Task: estimate the SCAN+rVV10 result for SrCaTiPtO6 (I-4, tetragonal) (remark: doubtful).
Answer: electron band mass 0.43 m_0

Q: What does PBEsol give for CuAgAl2Se4 (I-4, tetragonal)?
A: The E_form is -0.58 eV per atom.

Task: estimate the HSE06 result for AlB5N6 (P3m1, trigonal) (+1.5% biaxial strain in the (0001) plane).
Answer: theoretical minimum vertical band gap 6.682 eV

Task: estimate the PBEsol result for CsLiTe (P4/nmm, tetragonal).
Answer: E_form -1.08 eV per atom

Q: What does PBEsol give for calcium metaniobate (C2/m, monoclinic)?
A: The modulus of rigidity (Hill average) is 49.64 GPa, the VRH Young's modulus is 127.8 GPa, the Poisson's ratio (Hill) is 0.287, the polycrystalline longitudinal sound velocity is 6.177 km s⁻¹ and the polycrystalline shear wave velocity is 3.375 km s⁻¹.

Q: What does r2SCAN give for LaNb2Ru3 (P4/mmm, tetragonal)?
A: The mean density of states in a window of roughly ±0.2 eV centred on EF is 0.610 states/eV per atom.

Q: What does r2SCAN give for Fe2Ni3Au (P4/mmm, tetragonal) (on the lattice of Fe2Ni3Cu)?
A: The mean density of states in a window of roughly ±0.2 eV centred on EF is 0.638 states/eV per atom, the spin polarization P close to the Fermi level is -59.62 % and the largest local spin magnetic moment μ_spin is 2.912 μB.

Task: estimate the optB86b-vdW result for Sr2CN2BrI (Cm, monoclinic).
Answer: theoretical minimum vertical band gap 4.394 eV

Task: estimate the HSE06 result for RuGe2 (C2/m, monoclinic) (-1% uniaxial strain along [100]) (remark: doubtful).
Answer: theoretical band gap 0.21 eV

Task: estimate the HSE06+BSE result for rhombohedral perovskite lanthanum aluminum oxide (-4.5% biaxial strain in the (0001) plane, other dimensions held).
Answer: n at 589 nm including e–h interaction 2.164
Experimentally, unstrained LaAlO3 (R-3c) has a refractive index of 2 (single crystal, at 611 nm).

Q: What does r2SCAN give for Lu4PAsBiSb (P2/m, monoclinic) (on the lattice of Sc4PAsBiSb)?
A: The theoretical band gap is 0.00 eV.

Task: estimate the r2SCAN+D3(BJ) result for V3S2 (I4/mmm, tetragonal) (at 6 GPa).
Answer: mean density of states in a window of roughly ±0.2 eV centred on EF 0.609 states/eV per atom